When a manganese-for-boron substitution (Mn_{B}) in cubic boron nitride (BN) (F-43m, No. 216) (charge +2, spin 1, about Td symmetry, nucleus: B with 4 N at 1.56 to 1.58 Å, 4.44 Å from the atom with the most spin, mean of 12 alike) is calculated with r2SCAN on HSE06 geometries (remark: in a test radical the isotropic part was over 25% off the all-electron value), the ¹¹B Fermi contact term A_iso is 0.05 MHz and the axial part b of the boron-11 hyperfine tensor (where A∥ = a + 2b) is 0.29 MHz.
When a nitrogen-for-oxygen substitution adjacent to an indium-for-hafnium substitution (N_{O}–In_{Hf}) in m-hafnium oxide (charge -1, spin 1/2, on the O site with 3 Hf at a mean 2.08 Å, about C1 symmetry, nucleus: O with 4 Hf at 2.14 to 2.26 Å, 2.99 Å from the atom with the most spin) is calculated with r2SCAN on HSE06 geometries (remark: this charge is never the stable one; the sign means little, as η is near 1), the ¹⁷O NQCC is -0.73 MHz.
We ran harmonic transition-state theory on optB88-vdW//rev-vdW-DF2 on SiF2N(CH3)2* → SiFN(CH3)2* + F* on the Mo/Si-terminated (110) surface of tetragonal MoSi2 (remark: the same calculation in rev-vdW-DF2 missed its lab check on barriers) and found that its log10(k1/s⁻¹), forward step, T = 200 °C is 2.5, its log10(k1/s⁻¹), forward step, T = 300 °C is 4.5, its log10(k1/s⁻¹), forward step, T = 400 °C is 5.9 and its log10 of the reverse rate constant in s⁻¹ at 300 °C, per site at unit coverages is 10.1.
We ran harmonic transition-state theory on RPBE//rev-vdW-DF2 on the reaction Ni(CH2CHCH2)2* → Ni(CH2CHCH2)* + CH2CHCH2* on Ni-terminated δ-Ni2Si(100) (axes b < a < c) and found that its log10(k1/s⁻¹), forward step, T = 200 °C is 9.8, its log10(k1/s⁻¹), forward step, T = 300 °C is 10.4 and its log10(k1/s⁻¹), forward step, T = 400 °C is 10.8.
When the reaction O-H* + Pt(acac)2 → O-Pt(acac)* + Hacac (first ligand exchange) on hydroxylated α-Al2O3(0001) (15.3 bridging OH nm⁻²) (1.37 nm² cell) is calculated with HSE06-D3(BJ)//r2SCAN+rVV10 (remark: not checked against measurements), the pre-reaction adsorption energy (negative = energetically favorable) is -1.70 eV, the overall reaction energy ΔE (isolated reactants → isolated products) is 0.17 eV, the ΔE_rxn from separated reactants to products still adsorbed on the surface is -0.05 eV and the energy change on desorption of the product molecule (adsorbed → gas) is 0.22 eV.
We ran r²SCAN on an O atom (bonded to 4 In; 3.74 Å from the defect) at an O vacancy (charge +2; the missing O was bonded to 2 In and 1 Ga; nearest metals Ga at 1.9 Å, In at 2.5 Å, In at 2.8 Å, In at 3.2 Å and In at 3.6 Å) in amorphous indium gallium oxide with an atomic In:Ga ratio of 2:1 (remark: such values missed their lab check; a learned potential made the glass; includes a lasting rearrangement of the glass) and found that its NQCC C_Q for ¹⁷O is -2.31 MHz and its EFG asymmetry parameter η is 0.85.
We ran r2SCAN-D4//ωB97X-D3(BJ) on the initial complex of RhCl(PF3)2 with SiH2I2 on the gas-phase ligand-exchange pathway to RhI(PF3)2 + SiH2ClI (singlet) (remark: not checked against measurements) and found that its H − H(separated reactants) at 298 K is -84.3 kJ/mol.
We ran HSE on interstitial Na near the interface of SiO2 on Si3N4 (4.4 Å into the amorphous Si3N4 from interface 2, bonded to 4 N at charge +1, bonded to 4 N at charge -1) (remark: one site in one model; a metastable level; this method missed its lab check; includes rebonding) and found that its vertical charge transition level above the VBM of amorphous Si3N4 (charge 0 → -1) is 4.18 eV, its ionic relaxation energy in charge state -1 after a vertical transition from charge state 0 is 2.56 eV and its ΔQ between the relaxed geometries of charge states 0 and -1 is 5.7 amu^½ Å.
We ran r²SCAN on an O atom (bonded to 3 In and 1 Zn; 3.11 Å from the defect) at an O vacancy holding one H (charge +1; as H on metal; the missing O was bonded to 3 In; nearest metals In at 2.0 Å, In at 2.3 Å, In at 2.3 Å, Zn at 3.0 Å and In at 3.4 Å) in amorphous indium zinc oxide with an atomic In:Zn ratio of 5:1 (remark: such values missed their lab check; a learned potential made the glass; the sign means little, as η is near 1) and found that its NQCC C_Q for ¹⁷O is -2.64 MHz and its EFG asymmetry parameter η is 0.99.
We ran HSE06 on r2SCAN geometries on substitutional W on the Si site at the C core of the basal 30° Shockley partial dislocation in hexagonal silicon carbide (SiC) (P6_3mc, No. 186) (4H polytype, Burgers vector 1/3⟨1-100⟩, line along ⟨11-20⟩, glide plane (0001), core structure: glide set, with its core atoms paired along the line, one defect per 12.3 Å of line) (remark: the same calculation in r2SCAN missed its lab check in Si) and found that its Eb to the dislocation (Eb > 0 attractive), EF at midgap, q_core = 0, q_bulk = +1 is 1.35 eV, its defect–dislocation interaction energy at defect charge q = +2, with attraction counted as positive is 0.67 eV, its defect–dislocation interaction energy at defect charge q = +1, with attraction counted as positive is 1.16 eV and its defect–dislocation interaction energy at defect charge q = 0, with attraction counted as positive is 1.47 eV.
When a lithium-for-gallium substitution adjacent to an iron-for-gallium substitution (Li_{Ga}–Fe_{Ga}) in wurtzite gallium nitride (charge -2, spin 5/2, about Cs symmetry, nucleus: N with 1 Fe at 1.88 Å, 2 Ga at 1.88 Å and 1 Li at 2.08 Å, 1.88 Å from the atom with the most spin) is calculated with PBEsol on HSE06 geometries, the a_iso(¹⁴N) is 4.61 MHz, the axial part b of the ¹⁴N hyperfine interaction (A∥ = a_iso + 2b) is 0.86 MHz, the ¹⁴N quadrupole coupling constant e²qQ/h is -1.25 MHz and the N↑ − N↓ in the atom's Voronoi cell is 0.310 electrons.
When a molybdenum vacancy near the interface of amorphous SiO2 on monolayer MoS2 (3.1 Å into the monolayer MoS2 from interface 1, at a site bonded to 6 S, Fermi level at the VBM of monolayer MoS2, against bcc Mo) is calculated with r2SCAN+rVV10 (remark: one site in one model; a broken-symmetry spin state; not checked against measurements), the E_f (q = 0) is 7.49 eV.
When gaseous InMe(OSiH3) (name: methyl(siloxo)indium) is calculated with binary-encounter-Bethe (BEB) theory on G0W0 levels//ωB97X-D3(BJ) (remark: not checked against measurements), the total ionisation cross section σ_ion for 50 eV electrons is 13.1 Å², the total ionisation cross section σ_ion for 70 eV electrons is 13.8 Å², the total ionisation cross section σ_ion for 100 eV electrons is 13.5 Å², the total ionisation cross section σ_ion for 200 eV electrons is 10.8 Å², the total ionisation cross section σ_ion for 500 eV electrons is 6.48 Å² and the total ionisation cross section σ_ion for 1000 eV electrons is 3.97 Å².
We ran rev-vdW-DF2 with spin-orbit coupling on a 4-layer GaSe slab in the AbbA/CaaC/AbbA/BccB stacking order (sites lettered from the bottom, anions in capitals) (remark: not checked against measurements) and found that its average electrostatic potential at the atoms of layer 2 relative to those of layer 1 (layers numbered from the bottom) is 38.2 mV, its average electrostatic potential at the atoms of layer 3 relative to those of layer 2 (layers numbered from the bottom) is -25.2 mV and its average electrostatic potential at the atoms of layer 4 relative to those of layer 3 (layers numbered from the bottom) is -37.0 mV.
When an O atom (bonded to 2 Ga and 1 Zn at 1.83 to 1.95 Å) in amorphous gallium zinc oxide with an atomic Ga:Zn ratio of 1:2 (defect-free, quenched sample 7) is calculated with r2SCAN with semicore states (remark: such values missed their lab check; a learned potential made the glass), the NQCC C_Q for ¹⁷O is 4.16 MHz.
When P-doped ZnTe (F-43m, 6.25% of Te sites substituted, 1.1×10²¹ cm⁻³) (periodic array of neutral dopants, at the undoped r2SCAN+rVV10 lattice, no spin-orbit coupling) is calculated with r²SCAN (remark: not checked against measurements), the calculated band gap Eg of the undoped host is 1.860 eV.
When H2O adsorbed on the (10-15) surface of ruthenium precovered with 0.6 p-cymene per nm² (1.69 nm² cell, cymene: p-cymene) is calculated with rev-vdW-DF2 (remark: this method missed its lab check on clean surfaces; the search may have missed a lower arrangement of the layer), the adsorption energy ΔE_ads (exothermic negative) is -0.81 eV.
When the transition state of the gas-phase reaction MoH2Cp2 + SiH(OSiH3)3 → MoH(Si(OSiH3)3)Cp2 + H2 (singlet path; second reactant: a molecular model of a hydride; surface modeled: silica) is calculated with ωB97X-D3(BJ), the r_Mo–H (breaking bond) is 2.43 Å, the Mayer bond order of the breaking Mo–H bond is 0.15, the r_H–Si (breaking bond) is 2.67 Å, the Mayer bond order of the breaking H–Si bond is 0.00, the forming Mo–Si bond length is 2.45 Å and the MBO(Mo···Si) for the bond being formed is 0.89.
We ran TASK on r2SCAN+rVV10 geometries on an MFM capacitor at V = 0 (film: Pca21 Hf0.5Zr0.5O2 (001), both electrodes: Zr (0001)) (8 cation planes thick, ordered alloy, hcp Zr strained to fit the film, abrupt single-domain model, polarization counted from cubic fluorite) (remark: the same calculation in r2SCAN+rVV10 missed its lab check; the electrode is strained by up to 6.6%; an electrode reconstructed; includes any change in the interface's bonding) and found that its switching-induced shift of the electron injection barrier (P away from minus toward the electrode) is -0.57 eV.
When the recoil ejection of Br from the surface of (111)-oriented aluminum with 4.8 × 10¹⁴ bromine atoms/cm² added to its bare surface (kick along the outward normal to the Br atom, which has 1 Br-Al bond to the surface and is outermost, 0.83 nm² cell at 0 K) is calculated with r2SCAN molecular dynamics (remark: this method missed its lab check on differences between elements' cohesive energies), the threshold recoil energy at which the Br leaves as Br3Al is 3.85 eV.
When ZnTe (F-43m) with Na on 1.56% of the Zn sites (2.8×10²⁰ cm⁻³) (periodic array of neutral dopants, at the undoped r2SCAN+rVV10 lattice, no spin-orbit coupling) is calculated with LAK on r2SCAN geometries (remark: the same calculation in HSE06 missed its lab check), the calculated carrier-induced bandgap shift at matched hole density (undoped host, uniform neutralising background) is 0.001 eV, the upward shift of the absorption onset energy (pristine host, same hole density, uniform neutralising background) is 0.193 eV, the m*_opt (undoped host + jellium, same hole concentration) is 0.518 mₑ and the unscreened plasma energy Ep of the host crystal with the same hole density compensated by jellium instead of dopant ions is 0.860 eV.
When an In atom (neighbours O at 2.08, 2.10, 2.14, 2.17 and 2.21 Å; nearest metal Zn at 3.16 Å; 2.41 Å from the defect) at an O vacancy (charge +2; the missing O was bonded to 2 In and 1 Ga; nearest metals Ga at 2.2 Å, In at 2.3 Å, In at 2.4 Å, Zn at 3.0 Å and In at 3.0 Å) in amorphous 4:1:1 indium-gallium-zinc oxide is calculated with r²SCAN (remark: not checked against measurements; a learned potential made the glass; includes a lasting rearrangement of the glass; without the cell's charged background, about 0.2 eV higher per unit of positive charge; with the core hole its sign may differ), the initial-state contribution to the In 1s binding energy shift from the average over In atoms in the defect-free film is 0.30 eV and the initial-state ΔBE(In 1s) vs. the same atom without the defect is 0.64 eV.
When H interstitial in amorphous In-Mg-O (In:Mg = 5:1) (145-atom sample no. 2) is calculated with HSE06 + transition-state theory with r2SCAN prefactors (remark: a learned potential made the glass; the activation energy is too high, to judge by measurements on In-Ga-Zn oxides), the effective activation energy of defect diffusion, charge state +1, 100 to 400 °C is 1.48 eV and the log D0 (base 10, D0 in cm²/s) from the Arrhenius relation D = D0 exp(-Ea/kT), q = +1, 100 to 400 °C is -0.9.
We ran binary-encounter-Bethe (BEB) theory on G0W0 levels//ωB97X-D3(BJ) on gaseous InF3(thf) (name: trifluoro(tetrahydrofuran)indium) (remark: not checked against measurements) and found that its total ionisation cross section σ_ion for 12 eV electrons is 0.00484 Å², its total ionisation cross section σ_ion for 15 eV electrons is 0.866 Å², its total ionisation cross section σ_ion for 20 eV electrons is 4.20 Å², its total ionisation cross section σ_ion for 30 eV electrons is 10.1 Å², its total ionisation cross section σ_ion for 50 eV electrons is 16.2 Å² and its total ionisation cross section σ_ion for 70 eV electrons is 18.3 Å².
When (100) cleavage through a layer of substitutional Pb on Mo sites in cubic molybdenum (Mo) (Im-3m, No. 229) (2.52 Pb per nm² or 1 per 4 primitive cells of the plane, neutral cell, cut between atomic planes 1.58 Å apart) is calculated with r²SCAN (remark: not checked against measurements; r2SCAN probably overstates the clean faces' magnetism), the ideal work of separation to form two relaxed surfaces is 5.09 J/m2.
When an O atom (bonded to 2 In and 1 Ga; 2.77 Å from the defect) at interstitial H (charge -1; as H on metal; nearest metals Ga at 1.6 Å, Ga at 1.9 Å, Zn at 3.1 Å, In at 3.1 Å and Ga at 3.4 Å) in amorphous 2:1:2 indium-gallium-zinc oxide is calculated with r²SCAN (remark: such values missed their lab check; a learned potential made the glass; usually not the lowest form at this charge; includes a lasting rearrangement of the glass), the NQCC C_Q for ¹⁷O is 6.33 MHz and the EFG asymmetry parameter η is 0.19.
When the reaction Al* + 3 F* + 3 CH3COOH(g) → Al vacancy + Al(CH3COO)3(g) + 3 HF(g) at a top Al atom (originally bonded to 6 F) on six-coordinate site of α-AlF3(01-12) (1.92 nm² cell) is calculated with rev-vdW-DF2//r2SCAN+rVV10 (remark: r2SCAN+rVV10 missed its lab check on which materials etch), the energy change of the overall reaction per etched atom is 4.59 eV.
When an O atom (in C5H7O2; bonded to C, and to Y of the surface) of reacted acetylacetone (enol) (split into C5H7O2 (on Y) and H (on O)) on bare (111) surface of cubic bixbyite Y2O3 (coverage 0.52 per nm²) is calculated with PBEsol ΔSCF on r2SCAN+rVV10 geometries (remark: its lab check passed, but had no case like this; other products may be lower), the BE(O 1s) relative to E_vac of the surface prior to adsorption (single-line experimental calibration) is 536.62 eV and the XPS chemical shift of O 1s from the substrate component is 2.58 eV.
When the 11 non-hydroxyl O atoms (those within 4 Å of the defect) at interstitial H (charge -1; as a hydroxyl; nearest metals In at 2.5 Å, In at 2.5 Å, In at 2.7 Å, Zn at 2.8 Å and In at 2.9 Å) in amorphous indium zinc oxide with an atomic In:Zn ratio of 1:1 is calculated with r²SCAN (remark: not checked against measurements; a learned potential made the glass; it may ionize in a larger cell; metals trap two of the electrons, and in HSE06 such forms are almost never as stable as charge +1; without the cell's charged background, about 0.2 eV higher per unit of positive charge), the average initial-state O 1s BE shift vs. the same atoms in the defect-free cell is 0.03 eV.
When the reaction Ti(CH3)2Cp2* → Ti(CH2)(CH3)Cp2* + H* on Si-terminated C54-TiSi2(111) precovered with 17.6 Ti per nm² (1.82 nm² cell) is calculated with harmonic transition-state theory on r2SCAN+rVV10//rev-vdW-DF2 (remark: the same calculation in rev-vdW-DF2 missed its lab check on clean surfaces' barriers; the program warned about an electronic state; it may split as it lands; may be too fast, as any rise to the separated fragments isn't counted), the log10(k1/s⁻¹), forward step, T = 200 °C is 10.7, the log10(k1/s⁻¹), forward step, T = 300 °C is 11.1 and the log10(k1/s⁻¹), forward step, T = 400 °C is 11.4.
When an O atom (bonded to 3 Ga; to 3 Ga and 1 Zn without the defect; 1.65 Å from the defect) at interstitial H (charge -1; as a hydroxyl; nearest metals Ga at 2.3 Å, Ga at 2.5 Å, Ga at 2.5 Å, Ga at 2.6 Å and Ga at 2.7 Å) in amorphous 1:4:1 indium-gallium-zinc oxide is calculated with r²SCAN (remark: such values missed their lab check; a learned potential made the glass; it may ionize in a larger cell; metals trap two of the electrons, and in HSE06 such forms are almost never as stable as charge +1), the NQCC C_Q for ¹⁷O is 3.87 MHz and the EFG asymmetry parameter η is 0.57.
When antipolar Pbca Hf0.5Zr0.5O2 co-doped with 6.25% Sc on the cation sublattice and 3.12% H on the anion sublattice (stress-free, one quasi-random Hf15Zr15Sc2O62H2 cell) is calculated with r²SCAN (remark: not checked against measurements), the min(apc, bpc, cpc) is 5.023 Å, the intermediate pseudo-cubic cell parameter is 5.083 Å and the longest pseudocubic lattice constant is 5.240 Å.